With HSE, we obtain for BaSrLaFeO6 [F-43m] (remark: not the ground state) a calculated band gap E_g of 2.12 eV. With MS-B86bl, we obtain for Ba2 Co1 O6 P1 [No. 225] a N(E) within ~0.2 eV of E_F of 0.506 states/eV per atom, a spin polarisation in the vicinity of the Fermi level of -99.97 % and a max. atomic spin moment m_s of 2.774 μ_B. With LDA, we obtain for Al1 Au5 P1 [No. 123] a N(E) within ~0.2 eV of E_F of 0.349 states/eV per atom. Calculations on Be1 Ca1 P2 Se3 Te3 [No. 1] with PET-MAD-S 1.6+D3(BJ) (machine-learned potential) yield a lowest Γ-point phonon frequency excluding acoustic modes (imaginary reported as negative) of 53.02 cm-1.